Computed values

Task: estimate the r2SCAN+rVV10 on rescaled r2SCAN geometries result for Clᵢ in CHf (Fm-3m, cubic) (another low site, Cl takes a site of C and pushes that atom out, Cl next to 6 Hf and 6 C, host C displaced off the lattice sites, 0.04 Å from the nearest ideal C site) (remark: not checked against measurements).
Answer: energy above the r2SCAN ground-state configuration (Cl coordinated by 6 Hf and 2 C, host C displaced from its lattice position, ZPE not included) 0.12 eV

Q: What does DFT-r2SCAN give for Bᵢ in MoN (Pnma, orthorhombic) (another low site, B next to 3 N, 1.65 Å from the nearest ideal N site) (remark: not checked against measurements)?
A: The energy relative to r2SCAN's most stable site (B next to 1 N, host N displaced off the lattice sites), without zero-point energy is 0.14 eV.

Q: What does r2SCAN+rVV10 on rescaled r2SCAN geometries give for interstitial F in Ta4N3 (I4/mmm) (another low site, F takes a site of N and pushes that atom out, F next to 5 Ta and 4 N, host N displaced off the lattice sites, 0.66 Å from the nearest ideal N site) (remark: not checked against measurements)?
A: The energy relative to the most stable r2SCAN site (F with 5 Ta and 3 N neighbors) excluding zero-point energy is 0.07 eV.

Q: What does PBEsol on rescaled r2SCAN geometries give for Clᵢ in NNb₂ (P-31m, trigonal) (another low site, Cl takes a site of N and pushes that atom out, Cl next to 6 Nb, host N displaced off the lattice sites, 0.04 Å from the nearest ideal N site) (remark: not checked against measurements; the lowest interstitial has a host atom off its site, which may take a high barrier to reach)?
A: The energy above the r2SCAN ground-state configuration (Cl coordinated by 6 Nb and 1 N, host N displaced from its lattice position, ZPE not included) is -0.06 eV.